Computed values

Within r²SCAN, tetragonal AgBi2O4 [P4/ncc] is found to have an electrons per atom (filled shells, Ag 4d) of 9.4, a band centre from the valence band top (filled shells, Ag 4d) of -4.04 eV, an electrons per atom (filled shells, Bi 6s) of 1.7, a band centre from the valence band top (filled shells, Bi 6s) of -9.15 eV, an electrons per atom (filled shells, Bi 6p) of 1.4 and a band centre from the valence band top (filled shells, Bi 6p) of -3.99 eV.

Within r²SCAN, monoclinic TlEuMnS3 [P2_1/m] is found to have an electrons per atom (filled shells, Tl 6s) of 1.9, a band centre from the Fermi level (filled shells, Tl 6s) of -5.10 eV, an electrons per atom (filled shells, Tl 6p) of 0.9, an electrons per atom (filled shells, Eu 5d) of 1.6, an electrons per atom (filled shells, Eu 4f) of 6.7 and a band centre from the Fermi level (filled shells, Eu 4f) of -0.54 eV.